DFT results

Q: What does DD-r2SCANH with spin-orbit coupling give for monoclinic Sr$_{2}$Bi$_{2}$O$_{3}$Se$_{2}$ (C2)?
A: The E$_{g}$^dir − E$_{g}$ (DD-r2SCANH) is 0.06 eV.

Task: estimate the DD-r2SCANH with spin-orbit coupling result for monoclinic barium tetraborate (BaB$_{4}$O$_{7}$) (C2).
Answer: E$_{g}$^dir − E$_{g}$ (DD-r2SCANH) 0.14 eV